Simulation summary

We ran HSE06 hybrid DFT on Mn3CoMgO8 [P63mc] (remark: not the ground state; doubtful: it includes the strain energy of another functional's geometry) and found that its Mg2Mn3O8–Co2Mn3O8 mixing energy (P63mc endmembers as reference) is -68.39 meV/atom.